orthorhombic SnTiS₄ in Imma, applied [010]–[001] shear of +5.4%
functional: MACE-MPA-0 (machine-learned potential)
strain-induced change in total energy: 5.567 meV per atom
τ: 1.496 GPa

tetragonal InCuTe₂ in I4̄2d, +2.25% (110) biaxial strain, out-of-plane dimension fixed
functional: PBE+D4
strain-induced change in total energy: 10.23 meV per atom
mean in-plane normal stress in the tension-positive convention: 2.268 GPa

Cs2Ni2Cl3I3 in Cm, -1% uniaxial strain along [001]
functional: CHGNet 0.3.0+D3(BJ) (machine-learned potential)
remark: doubtful
strain-induced change in total energy: 0.251 meV per atom
stress along the uniaxial loading direction (positive for tension): -0.261 GPa

rhombohedral WTi₄C₅ in R3̄m, +2% [0001] uniaxial strain
functional: SevenNet-0 (machine-learned potential)
strain-induced change in total energy: 3.331 meV per atom
stress along the uniaxial loading direction (positive for tension): 5.228 GPa